r2SCAN predicts that an O atom (bonded to 2 In and 2 Ga; 3.85 Å from the defect) at interstitial H (charge -1; as H on metal; nearest metals Ga at 1.7 Å, In at 1.9 Å, Ga at 3.1 Å, Ga at 3.2 Å and In at 3.2 Å) in amorphous ternary oxide containing indium and gallium in a mole ratio of 1 to 2 (remark: not checked against measurements; a learned potential made the glass; usually not the lowest form at this charge; includes a lasting rearrangement of the glass; without the cell's charged background, about 0.2 eV higher per unit of positive charge; with the core hole its sign may differ) has an initial-state O 1s binding-energy shift (relative to its element's mean in the defect-free film) of -0.18 eV and an initial-state O 1s binding-energy shift (relative to the same atom without the defect) of -0.14 eV.